When an O atom (bonded to 1 In, 1 Ga and 2 Zn; 3.62 Å from the defect) at interstitial H (charge +1; as a hydroxyl; nearest metals In at 2.5 Å, Zn at 2.6 Å, In at 2.6 Å, Zn at 2.7 Å and Ga at 2.9 Å) in a-InGaZnO4 at a low density of 5.53 g/cm³ is calculated with HSE06 on r²SCAN geometries (remark: such values missed their lab check; a learned potential made the glass; includes a lasting rearrangement of the glass), the ¹⁷O QCC (C_Q) is -2.76 MHz.